DFT results

formation of Rh(CH<sub>2</sub>CHCH)(CO)<sub>2</sub>* and H* from Rh(CH<sub>2</sub>CHCH<sub>2</sub>)(CO)<sub>2</sub>* on the Al/Rh-terminated RhAl(110) slab with CH<sub>3</sub>CH(CH<sub>2</sub>)CH<sub>3</sub> preadsorbed at a surface density of 2.0 nm⁻², 1.01 nm² cell; optB88-vdW//rev-vdW-DF2 (remark: the same calculation in rev-vdW-DF2 missed its lab check on clean surfaces' barriers; the barrier may be too high, as the path starts above the reactants' lowest state); apparent activation energy relative to the gas-phase reactant -2.02 eV; difference in gas-referenced transition-state energy between the covered and clean surfaces (covered − clean) -0.32 eV
ferroelectric orthorhombic HfO<sub>2</sub>, scandium replacing hafnium next to nitrogen replacing oxygen, charge 0, at a 3-fold site of O, C1 symmetry; r2SCAN meta-GGA; nitrogen–oxygen bond distance in the defect center 1.528 angstrom; net spin magnetic moment 0 μ_B
Cd-S bond breaking by OH⁻(aq) in CdS modeled as a Cd(OH)(H<sub>2</sub>O)<sub>2</sub>-SH cluster, 3 further explicit waters, etchant at 1 mol/L, hydrolysis; LC-ωPBE-D3(BJ)/SMD//B3LYP-D4 (remark: this method missed its lab check; the change with temperature is unreliable; the metal has fewer neighbors than in many solids, so may react far more easily than its film; the metal may hold too few waters; ωB97M-V's barriers on metals are below measured ones); log10 of the per-bond transition state theory rate in s⁻¹ at 80 °C in 1 M etchant 3.5
NbSi<sub>2</sub>(10-12) surface reaction HCN* → CH* + N* (Si-terminated slab, 3.9 at./nm² of preadsorbed Si), 1.53 nm² cell; rev-vdW-DF2 (remark: this method missed its lab check on clean surfaces' barriers; the search may have missed a lower arrangement of the layer); activation energy from the adsorbed reactant 1.13 eV; apparent activation energy relative to the gas-phase reactant -0.46 eV
(Ge, Sn) co-doped monoclinic ZrO<sub>2</sub> (P21/c) with 3.12% Ge and 3.12% Sn on the cation sites, stress-free, one quasi-random Zr30GeSnO64 cell; HSE06 hybrid DFT (remark: not checked against measurements); shortest axis of the pseudocubic unit cell 5.140 angstrom; second-longest pseudocubic lattice parameter 5.161 angstrom; longest cell edge in the pseudocubic setting 5.349 angstrom
bare Ir(111), ordered monolayer of the carboxylic acid C3H6O2 (R-COOH → RCOO* + ½ H2, R = ethyl), 4.49 molecules per nm², 2 per cell; rev-vdW-DF2 (remark: not checked against measurements); substrate work function before coating 5.79 eV
GaN(0001)–Al<sub>2</sub>SiO<sub>5</sub> interface structure, Al atom (bonded to 5 O at 1.75 to 1.96 Å; bonded to the added O; 2.8 Å into the amorphous Al2SiO5 from the interface at the Ga face (0001) of GaN) at a Ga dangling bond (backed by three N) with added OH (charge 0; 0.2 Å into the amorphous Al2SiO5 from the interface at the Ga face (0001) of GaN) in a stack; PBEsol ΔSCF on HSE06 geometries (remark: atoms' shifts narrowly missed their lab check; one small model of the interface; the frozen core made Al's shifts 12% off in test molecules); Al 2p core-level shift with respect to the mean binding energy in the interior of a-Al<sub>2</sub>SiO<sub>5</sub> without the defect -0.79 eV; aluminum 2p chemical shift excluding final-state screening, referred to the average photoemission line inside the amorphous Al<sub>2</sub>SiO<sub>5</sub> film without the defect -0.74 eV; core-hole screening part of the aluminum 2p XPS peak shift from the mean position inside the defect-free amorphous Al<sub>2</sub>SiO<sub>5</sub> layer -0.05 eV
zircon-type ZrSiO<sub>4</sub>, ruthenium replacing silicon; DD-RSH-CAM (remark: a further charge may be stable; the carriers may be the host's own; a charge may not be stable); most positive stable charge state 3 e; lowest stable charge state q -4 e
unmodified RuO<sub>2</sub> (110) surface, ordered monolayer of the carboxylic acid C13H26O2 (R-COOH → RCOO* + H*, R = dodecyl, H* on a surface anion), 2.55 molecules per nm², 1 per cell; optB88-vdW on rev-vdW-DF2 geometries (remark: not checked against measurements; r2SCAN+rVV10's magnetism here may be an artefact; without spin, though the layer may be magnetic); grafting energy per molecule from the vapour onto the ungrafted surface (favourable when negative) -4.09 eV
amorphous In-Zn-O with In:Zn = 2:1, O atom (bonded to 2 In and 2 Zn; 2.80 Å from the defect) at an O vacancy holding one H (charge +1; as H on metal; the missing O was bonded to 2 In and 2 Zn; nearest metals Zn at 1.8 Å, Zn at 2.0 Å, In at 2.1 Å, In at 3.0 Å and In at 3.7 Å); r2SCAN meta-GGA (remark: such values missed their lab check; a learned potential made the glass; includes a lasting rearrangement of the glass; the sign means little, as η is near 1); oxygen-17 quadrupolar coupling C_Q 2.31 MHz; asymmetry parameter of the nuclear quadrupole interaction 0.97
β-Si<sub>3</sub>N<sub>4</sub> (P6<sub>3</sub>/m), germanium replacing silicon next to carbon replacing silicon, charge +1, spin 1/2, about C1 symmetry, nucleus: N with 2 Si at 1.73 to 1.74 Å and 1 Ge at 1.82 Å, 2.74 Å from the atom with the most spin; r2SCAN on HSE06 geometries; C<sub>Q</sub>(¹⁴N) -2.18 MHz; net unpaired spin inside the atomic Voronoi polyhedron 0.091 electrons
W(110)-(2×1)-O (0.5 ML, threefold hollow sites) after adsorption of 21.2 F atoms/nm², reaction HF(g) → F(surface) + 1/2 H2(g), 1.13 nm² cell; rev-vdW-DF2//r2SCAN+rVV10 (remark: r2SCAN+rVV10 missed its lab check; a rebuilt layer, which a real surface needn't reach); average reaction energy from zero to this coverage -0.55 eV
clean Rh(111), ordered monolayer of the phosphonic acid C8H19O3P (R-PO(OH)2 → RPO3* + H2, R = octyl), 4.6 molecules per nm², 2 per cell; rev-vdW-DF2 (remark: this kind of calculation missed its lab check); d<sub>SAM</sub> (top uncoated-surface atom to top adsorbate atom, excl. H) 11.2 angstrom
intermediate of Si-Si bond oxidation by H<sub>2</sub>O<sub>2</sub> in SiF<sub>3</sub>-SiH(SiH<sub>3</sub>)<sub>2</sub> (Si cluster model) in aqueous solution, 3 further explicit waters, etchant at 1 mol/L, multistep oxidation; at this point: adduct; B3LYP-D4/C-PCM; d(Si–Si) for the bond to the leaving group 2.357 angstrom; interatomic distance between Si and O in the new bond 1.801 angstrom; angle between the newly bound group and the leaving group at the reaction center 87 deg
a 5-atom Sb cluster on TiN(111), with a full layer of F in the places of the next N, unreacted with the surface; r2SCAN+rVV10 (remark: this method missed its lab check; an idealized termination); energy change on going from the flat-lying to the heaped or upright form -0.82 eV
alpha-quartz SiO<sub>2</sub> (P3<sub>2</sub>21), interstitial hydrogen next to fluorine replacing oxygen, net spin 1 μB at charge -1 and 0 μB at charge -2; r2SCAN meta-GGA (remark: it has rearranged away from the named sites; one charge is never the lowest (negative U); the pair isn't bound at some charges; one vibration describes it poorly; such barriers missed their lab check, and real ones can be far lower); electron capture barrier E<sub>b</sub> (classical, CCD, initial charge state q = -1) 0.11 eV; Marcus barrier for electron capture in charge state -1 0.08 eV; Marcus-theory energy barrier to hole capture, initial charge -2 1.71 eV